HSE gives cubic TiNiCuZn (F-43m, No. 216) a mean density of states in a window of roughly ±0.2 eV centred on E<sub>F</sub> of 0.633 states/eV per atom and a Fermi velocity averaged over the Fermi surface of 3.763 10⁵ m/s.

AM05 gives NiAs-type titanium(II) sulfide a mean density of states in a window of roughly ±0.2 eV centred on E<sub>F</sub> of 0.545 states/eV per atom and a Fermi velocity averaged over the Fermi surface of 2.765 10⁵ m/s.

GGA-PBEsol gives Ba3PtAu2Sb3 (R32) a mean density of states in a window of roughly ±0.2 eV centred on E<sub>F</sub> of 0.235 states/eV per atom, a G<sub>H</sub> of 25.46 GPa, an isotropic Young's modulus in the Voigt–Reuss–Hill (VRH) scheme of 66.32 GPa, an elastic stiffness c11 of 116.1 GPa, an elastic stiffness c12 of 67.41 GPa and an elastic stiffness c13 of 25.04 GPa.

r2SCAN+rVV10 predicts that ZrIr2In (Fm-3m) has a mean density of states in a window of roughly ±0.2 eV centred on E<sub>F</sub> of 0.947 states/eV per atom and a Fermi velocity averaged over the Fermi surface of 3.133 10⁵ m/s.

OFR2 gives AuGePSe (R3m) a mean density of states in a window of roughly ±0.2 eV centred on E<sub>F</sub> of 0.189 states/eV per atom and a Fermi velocity averaged over the Fermi surface of 4.371 10⁵ m/s.

HSE predicts that monoclinic Al<sub>2</sub>GeSi (Cm, No. 8) has a mean density of states in a window of roughly ±0.2 eV centred on E<sub>F</sub> of 0.366 states/eV per atom.

MS-B86bl predicts that β-molybdenum digermanide (I4/mmm, No. 139) ([001], [100] shear strain component = +4.5%) has a mean density of states in a window of roughly ±0.2 eV centred on E<sub>F</sub> of 0.192 states/eV per atom, a Fermi velocity averaged over the Fermi surface of 4.149 10⁵ m/s, an energy difference ΔE with respect to the unstrained lattice of 16.61 meV/atom and a τ<sub>shear</sub> of 7.493 GPa.

SCAN gives Sc3NiCu2 (P4/mmm) a mean density of states in a window of roughly ±0.2 eV centred on E<sub>F</sub> of 0.662 states/eV per atom.

r2SCAN+SOC gives orthorhombic TiTa<sub>2</sub>Si<sub>6</sub> (C222, No. 21) a mean density of states in a window of roughly ±0.2 eV centred on E<sub>F</sub> of 0.226 states/eV per atom.

MS-PBEl predicts that Hg4S3Se (I4/mmm) has a mean density of states in a window of roughly ±0.2 eV centred on E<sub>F</sub> of 0.470 states/eV per atom.

TM predicts that orthorhombic Y<sub>2</sub>TiIn<sub>2</sub> (Immm, No. 71) (fixed Y<sub>2</sub>ScIn<sub>2</sub> cell) has a mean density of states in a window of roughly ±0.2 eV centred on E<sub>F</sub> of 0.898 states/eV per atom, a DOS spin polarization near E<sub>F</sub> of 15.34 % and a maximum site-projected spin moment of 1.037 Bohr magnetons.

MS1 predicts that cubic NbNi<sub>3</sub> (Pm-3m, No. 221) has a mean density of states in a window of roughly ±0.2 eV centred on E<sub>F</sub> of 1.409 states/eV per atom, a Fermi velocity averaged over the Fermi surface of 1.686 10⁵ m/s, a DOS spin polarization near E<sub>F</sub> of 64.12 % and a maximum site-projected spin moment of 0.330 Bohr magnetons.